Calculated properties

- the reaction IrF6* → IrF5* + F* on Ir(211) precovered with 3.7 Si per nm², 1.09 nm² cell: r²SCAN+rVV10//rev-vdW-DF2 (remark: the same calculation in rev-vdW-DF2 missed its lab check on clean surfaces' barriers; the clean surface was searched harder than the layer; the clean surface's value is doubtful; further bonds break past the saddle; it binds differently on the clean surface) energy of the transition state less that on the clean surface, both relative to the gas -1.24 eV
- reaction NH3* → NH2* + H* on Ru(10-15) precovered with 1.2 DMPD per nm², 1.69 nm² cell, dmpd: 2,4-dimethylpentadienyl: r²SCAN+rVV10//rev-vdW-DF2 (remark: the same calculation in rev-vdW-DF2 missed its lab check on clean surfaces' barriers; the clean surface's cell may differ in width) energy of the transition state less that on the clean surface, both relative to the gas 0.18 eV